DFT results

- gaseous RhH(Me-amd)(SiHCl2)(CO)2, Me-amd: N,N'-dimethylacetamidinate: ωB97X-D3(BJ) dipole moment 5.56 D
- gaseous Ti(OH)I3: ωB97X-D3(BJ) (remark: a structure keeps a stray imaginary mode) dipole moment 2.57 D
- gaseous AsMe2(OiPr), name: isopropoxydimethylarsine: ωB97M-V without VV10//ωB97X-D3(BJ) dipole moment 0.62 D
- gaseous TaH3CpI: ωB97X-D3(BJ) dipole moment 3.82 D
- gaseous Ru(C9H15O2)3 (C9H15O2 has SMILES CCCCC(C(C)=O)=C(C)[O-]), of the crystal in space group P-1, Z = 2 (primitive cell), hypothetical packing adopted from the Co analogue: rev-vdW-DF2 dipole moment 1.44 D
- gaseous Sn(CH3)3(NH2): ωB97X-D3(BJ) dipole moment 1.21 D
- gaseous TiH3Br: ωB97X-D3(BJ) dipole moment 0.68 D
- gaseous FeC16H34N4, the monomer of Fe2(iPr-amd)4, from the crystal with space group C2/c, 2 formula units per primitive cell: rev-vdW-DF2 dipole moment 0.11 D
- gaseous triplet IrH2(NH2)(PF3)3: ωB97X-D3(BJ) (remark: a species has a lower, rearranged form; a species is a high-lying triplet, not what would really form) dipole moment 4.05 D
- gaseous Al(CH3S)Cl2: ωB97X-D3(BJ) dipole moment 2.02 D
- gaseous triplet RhH(O)(PF3)3: ωB97X-D3(BJ) (remark: a species has a lower, rearranged form; a species is a high-lying triplet, not what would really form) dipole moment 1.41 D
- gaseous W(CH3C(CH2)(CH3)N)((CH3)3CN)(N(CH3)2)2: ωB97X-D3(BJ) dipole moment 0.62 D
- gaseous Pt(cod)Cl2, cod: 1,5-cyclooctadiene: ωB97X-D3(BJ) dipole moment 8.92 D
- gaseous SiHClF2: ωB97X-D3(BJ) dipole moment 1.21 D
- gaseous MnCp(CO)2(PF3), name: dicarbonyl(cyclopentadienyl)(trifluorophosphine)manganese: ωB97M-V without VV10//ωB97X-D3(BJ) dipole moment 3.22 D
- gaseous GaH3: ωB97X-D3(BJ) dipole moment 0.00 D
- gaseous TaBr2Cl3: ωB97X-D3(BJ) dipole moment 0.17 D
- gaseous Ir(SiCl3)Cl2: ωB97X-D3(BJ) dipole moment 1.01 D
- gaseous Rh(C2H5)Cl3I: ωB97X-D3(BJ) (remark: a species has a lower, rearranged form) dipole moment 3.78 D
- gaseous Ta(CH3)3I2: ωB97X-D3(BJ) dipole moment 0.12 D
- gaseous SbBr3, from the crystal with space group Pnma, 4 formula units per primitive cell: rev-vdW-DF2 dipole moment 2.16 D, lowest harmonic wavenumber 70 cm-1, mean Sb-Br bond length 2.528 Å
- gaseous WCl3F2: ωB97X-D3(BJ) dipole moment 0.11 D
- gaseous triplet RuH2(O)(PF3)3: ωB97X-D3(BJ) (remark: a species has a lower, rearranged form; a species is a high-lying triplet, not what would really form) dipole moment 1.31 D
- gaseous TiH(CH3)2Cp: ωB97X-D3(BJ) dipole moment 1.58 D